Simulation summary

orthorhombic LaTiO3 (Pnma) by HSE (remark: doubtful: it includes the strain energy of another functional's geometry) → formation energy -3.30 eV/atom
NaAcPb2SeS3 (Imm2, no. 44) by GGA-PBEsol → formation energy -1.15 eV/atom